DFT-r2SCAN run on InGaZnO4 in the amorphous state, O atom (bonded to 1 In, 1 Ga and 2 Zn; 2.68 Å from the defect) at interstitial H (charge -1; as H on metal; nearest metals Zn at 1.7 Å, In at 1.9 Å, Zn at 2.4 Å, In at 3.1 Å and Ga at 3.5 Å) (remark: such values missed their lab check; a learned potential made the glass; usually not the lowest form at this charge) finished: electric quadrupole coupling constant C_Q of the O-17 nucleus = -1.94 MHz, asymmetry parameter η of the electric field gradient tensor = 0.79
HSE06 on r²SCAN geometries run on Ga2O3 in the amorphous state, O atom (bonded to 3 Ga; 3.01 Å from the defect) (the higher in coupling of 2 such) at an O vacancy holding two H (charge 0; as two H on metals; the missing O was bonded to 3 Ga; nearest metals Ga at 1.8 Å, Ga at 1.8 Å, Ga at 2.5 Å, Ga at 3.1 Å and Ga at 3.5 Å) (remark: such values missed their lab check; a learned potential made the glass) finished: electric quadrupole coupling constant C_Q of the O-17 nucleus = 6.39 MHz
HSE06 on r²SCAN geometries run on amorphous In-Ga-Zn oxide (In:Ga:Zn = 2:2:1), O atom (bonded to 1 In, 1 Ga and 1 Zn; 3.50 Å from the defect) at interstitial H (charge -1; as a hydroxyl; nearest metals Ga at 2.4 Å, Zn at 2.6 Å, Zn at 2.6 Å, In at 2.8 Å and Ga at 2.9 Å) (remark: such values missed their lab check; a learned potential made the glass; it may ionize in a larger cell; metals trap two of the electrons, and in HSE06 such forms are almost never as stable as charge +1) finished: electric quadrupole coupling constant C_Q of the O-17 nucleus = 5.33 MHz
DFT-r2SCAN run on amorphous Ga-Zn oxide (Ga:Zn = 2:1), O atom (bonded to 3 Ga and 1 Zn at 1.82 to 2.25 Å), defect-free, quenched sample 2 (remark: such values missed their lab check; a learned potential made the glass) finished: electric quadrupole coupling constant C_Q of the O-17 nucleus = -3.51 MHz, asymmetry parameter η of the electric field gradient tensor = 0.77
r²SCAN with semicore states run on amorphous oxide with a metal composition of In:Ga:Zn = 2:1:1, O atom (bonded to 1 In and 2 Ga at 1.87 to 2.10 Å), defect-free quenched configuration #1 (remark: such values missed their lab check; a learned potential made the glass) finished: electric quadrupole coupling constant C_Q of the O-17 nucleus = 4.04 MHz
HSE06 on r²SCAN geometries run on amorphous In-Ga-Zn oxide (In:Ga:Zn = 3:1:2), O atom (bonded to 2 In and 1 Ga; 2.64 Å from the defect) at an O vacancy holding two H (charge +2; as one H on metal and a hydroxyl; the missing O was bonded to 2 In and 1 Ga; nearest metals Ga at 1.8 Å, In at 2.2 Å, In at 2.4 Å, Ga at 3.4 Å and Zn at 3.5 Å) (remark: such values missed their lab check; a learned potential made the glass; the sign means little, as η is near 1) finished: electric quadrupole coupling constant C_Q of the O-17 nucleus = 5.37 MHz